DFT results

Task: estimate the ωB97M-V//ωB97X-D3(BJ) result for the gas-phase dissociative ionization e⁻ + GaMe2(NEtMe) → GaMe(NEtMe) + CH3⁺ + 2 e⁻ (remark: not checked against measurements).
Answer: reaction threshold energy from thermochemistry at 0 K 13.04 eV

Q: What does B2GP-PLYP-D3(BJ)//ωB97X-D3(BJ) give for the gas-phase dissociative ionization e⁻ + Ru(allyl)(CO) → Ru(CO) + allyl⁺ + 2 e⁻ (remark: not checked against measurements)?
A: The reaction threshold energy from thermochemistry at 0 K is 10.99 eV.

Q: What does B2GP-PLYP-D3(BJ)//ωB97X-D3(BJ) give for the reaction HONO(g) + e⁻ → NO$_{2}$(g) + H⁻(g) (parent molecule: nitrous acid) (remark: not checked against measurements)?
A: The reaction threshold energy from thermochemistry at 0 K is 2.57 eV.

Task: estimate the B2GP-PLYP-D3(BJ)//ωB97X-D3(BJ) result for the gas-phase dissociative ionization e⁻ + AlH3(thf) → AlH3 + THF⁺ + 2 e⁻ (thf: tetrahydrofuran) (remark: not checked against measurements).
Answer: reaction threshold energy from thermochemistry at 0 K 10.39 eV